Simulation summary

compound & symmetry & theory & result \\
\hline
GaGe$_3$Cl$_7$ & C2/m, no. 12 & r2SCAN+rVV10 & electron effective mass 0.64 m_e \\
NbCa$_2$O$_3$N & Cmc2$_1$, no. 36 & r2SCAN & E(VB) − E(VB−1) 0.00 eV \\